{"formula": "BiCu2LaO2Se2", "sg": "P4mm, #99", "xc": "PBEsol", "cell length a [Å]": 3.964, "unit-cell parameter c [Å]": 8.728, "theoretical density [g/cm3]": 8.049, "⟨d_NN⟩ [Å]": 2.397}
{"formula": "Al4N3As", "sg": "Cm, #8", "xc": "HISS", "remark": "doubtful", "computed E_gap [eV]": 0.9}
{"formula": "Ta2NbS6", "sg": "Cm", "xc": "r2SCAN+D3(BJ)-ATM+SOC", "volume per atom [Å³ per atom]": 20}
{"formula": "Zn2Li2AsP", "sg": "Cm, #8", "case": "+2.4% [100] uniaxial strain", "xc": "r²SCAN", "E_strained − E_unstrained [meV/atom]": 2.950, "σ_uniaxial (tensile > 0) [GPa]": 2.463}
{"formula": "Pt2Zr2Ca", "sg": "I4/mmm, #139", "xc": "MS-B86bl", "volume per atom [Å³ per atom]": 23}
{"formula": "Pb5S2Se2Te", "sg": "R3m, #160", "case": "+1% [0001] uniaxial strain", "xc": "MACE-MPA-0 (machine-learned potential)", "E_strained − E_unstrained [meV/atom]": 0.359, "σ_uniaxial (tensile > 0) [GPa]": 0.387}
{"formula": "AlInScN3", "sg": "P3m1, #156", "case": "+2% biaxial strain parallel to (0001), zero out-of-plane strain", "xc": "PET-OMat-S (machine-learned potential)", "E_strained − E_unstrained [meV/atom]": 13.03, "average in-plane stress (σ_xx + σ_yy)/2 (tensile > 0) [GPa]": 9.067}
{"formula": "LaY2C3O9F3", "sg": "Amm2", "xc": "PBEsol", "remark": "doubtful", "electron effective mass m* [m_e]": 5.65}
{"formula": "YBaSe2F", "sg": "P4/mmm, #123", "case": "(001) in-plane biaxial strain of -2%", "xc": "PBEsol", "min. optical phonon freq. at Γ (imag. as negative) [1/cm]": 37.39, "average high-frequency dielectric constant": 5.928, "zero-frequency electronic refractive index (directional average)": 2.435, "linear birefringence (e-ray index minus o-ray index)": -0.403}
{"formula": "ScSr2SbO6", "sg": "Fm-3m, #225", "xc": "DSH", "computed E_gap [eV]": 7.2}
{"formula": "CdPt5Sb", "sg": "P4/mmm", "xc": "LDA", "DOS within ~0.2 eV of E_F [states/eV per atom]": 0.444}
{"formula": "AlNiTi4", "sg": "I422, #97", "xc": "HSE06", "remark": "without LO-TO splitting", "highest Γ-point phonon frequency [1/cm]": 450}